{"formula": "MnFe7", "sg": "Cmmm", "case": "(010) surface, 9.8 Å film", "xc": "PBEsol", "remark": "doubtful", "γ_surf [J m-2]": 2.89}
{"formula": "Al3Ga2Zn3", "sg": "R-3m, no. 166", "xc": "r²SCAN", "electronic DOS in a window of about ±0.4 eV centered on the Fermi energy [states/eV per atom]": 0.300, "C12 [GPa]": 53.68, "G_VRH [GPa]": 19.15, "modulus of elasticity (Hill average) [GPa]": 52.86, "Poisson's ratio (Voigt–Reuss–Hill average)": 0.381, "speed of sound (longitudinal, polycrystalline) [km/s]": 4.253}
{"formula": "Hf2S", "sg": "P63/mmc", "xc": "LDA", "electronic DOS in a window of about ±0.4 eV centered on the Fermi energy [states/eV per atom]": 0.474}
{"formula": "CoPtZn2", "sg": "P4/mmm, no. 123", "case": "neutral V(Pt) center, calculated in a cell of 32 atoms", "xc": "r²SCAN", "mean outward displacement of first-shell atoms from the defect site [Å]": -0.034, "largest displacement of a host atom [Å]": 0.057}